Computed values

monoclinic Pb<sub>2</sub>CrSbO<sub>6</sub> (space group C2/m) by HSE => E<sub>f</sub> -1.46 eV/atom
tetragonal Ba<sub>2</sub>SrRuS<sub>6</sub> (barium strontium ruthenium sulfide) (space group I4/m) by GGA-PBEsol => magnetic moment per atom 0.05 μB per atom
cubic SrAlF<sub>6</sub> (strontium aluminum fluoride) (space group Fm-3m) by GGA-PBEsol (remark: without LO-TO splitting) => highest Γ-point phonon frequency 576 cm-1
monoclinic Cu<sub>2</sub>CdSnSSe<sub>3</sub> (space group Cm), +2% uniaxial strain along [010] by LDA => average volume per atom 22.5 Å3/atom